First-principles data

Pt5B2 (C2/c) was studied in r2SCAN, where its Bader partial charge averaged over Pt sites equals -0.18 e and its Bader partial charge averaged over B sites equals 0.44 e. Cu6ZnGe (P-6m2) was studied in r2SCAN, where its Bader partial charge averaged over Cu sites equals -0.02 e, its Bader partial charge averaged over Zn sites equals 0.21 e and its Bader partial charge averaged over Ge sites equals -0.08 e. Within r2SCAN, La6Au5Sn (Cmmm, no. 65) is found to have a Bader partial charge averaged over La sites of 1.46 e, a Bader partial charge averaged over Au sites of -1.49 e and a Bader partial charge averaged over Sn sites of -1.31 e. MnCr2Se3S (Cm, no. 8) was studied in r2SCAN, where its Bader partial charge averaged over Mn sites equals 1.20 e, its Bader partial charge averaged over Cr sites equals 1.29 e, its Bader partial charge averaged over Se sites equals -0.92 e and its Bader partial charge averaged over S sites equals -1.02 e. terbium trialuminide (R-3m, no. 166) was studied in r2SCAN, where its Bader partial charge averaged over Tb sites equals 1.11 e and its Bader partial charge averaged over Al sites equals -0.37 e. TiFeP (P21/m, no. 11) was studied in r2SCAN, where its Bader partial charge averaged over Ti sites equals 1.41 e, its Bader partial charge averaged over Fe sites equals 0.06 e and its Bader partial charge averaged over P sites equals -1.48 e. Within r2SCAN+rVV10, C14H13BrN2PdS (P-1, no. 2) is found to have a Bader partial charge averaged over N sites of -0.58 e, a Bader partial charge averaged over H sites of 0.06 e, a Bader partial charge averaged over Pd sites of 0.52 e, a Bader partial charge averaged over C sites of 0.02 e, a Bader partial charge averaged over S sites of 0.10 e and a Bader partial charge averaged over Br sites of -0.53 e. Within r2SCAN+U, Ca2CoRhO6 (P-1, no. 2) is found to have a Bader partial charge averaged over Ca sites of 1.62 e, a Bader partial charge averaged over Co sites of 1.74 e, a Bader partial charge averaged over Rh sites of 1.81 e and a Bader partial charge averaged over O sites of -1.13 e.